Computed values

Task: estimate the r²SCAN+rVV10 result for FeTaTe3 (100) (P2_1/m).
Answer: ionization energy 4.7 eV

Task: estimate the r²SCAN+rVV10 result for ordered ZnSn0.5Si0.5As2 (001) (I-42m).
Answer: ionization energy 4.7 eV

Task: estimate the r2SCAN meta-GGA result for CsHgSb (010) (Pbca).
Answer: ionization energy 2.7 eV

Task: estimate the r²SCAN+rVV10 result for B8AsP (11-20) (R3m).
Answer: ionization energy 5.4 eV

Task: estimate the r2SCAN meta-GGA result for BeSiS3 (101) (P-42m).
Answer: ionization energy 6.5 eV

Q: What does r2SCAN meta-GGA give for In3Se2S2 (100) (C2/m)?
A: The ionization energy is 5.4 eV.

Task: estimate the r²SCAN+rVV10 result for LiPtSbS3 (010) (P2_12_12_1).
Answer: ionization energy 5.1 eV

Task: estimate the r²SCAN+rVV10 result for Mg2CdCl6 (0001) (P-31m).
Answer: ionization energy 8.3 eV

Task: estimate the r2SCAN meta-GGA result for gallium orthoarsenate (100) (Cmmm).
Answer: ionization energy 8.0 eV

Q: What does r2SCAN meta-GGA give for the (310) surface of Be7SiN6 (C222)?
A: The ionization energy is 5.2 eV.

Q: What does r2SCAN meta-GGA give for ZnAlON (010) (Pca2_1)?
A: The ionization energy is 5.8 eV.

Q: What does r2SCAN meta-GGA give for CoAl(BO3)2 (11-2) (P2/c) (spin-paired calculation)?
A: The ionization energy is 7.1 eV.

Task: estimate the r2SCAN meta-GGA result for the (001) surface of NaCa2Zn4N4F (P21/m).
Answer: ionization energy 3.3 eV

Q: What does r²SCAN+rVV10 give for Cu2Ga4Te7 (001) (C2)?
A: The ionization energy is 5.0 eV.

Task: estimate the r²SCAN+rVV10 result for SbAsTe3 (100) (C2/m).
Answer: ionization energy 5.0 eV

Q: What does r²SCAN+rVV10 give for the (010) surface of Cd4InGaAs2S4 (Cm)?
A: The ionization energy is 5.8 eV.